At the HSE level, an atomically thin sheet of GeS (in the unit cell of GeSe) shows a calculated minimum direct energy gap of 2.426 eV.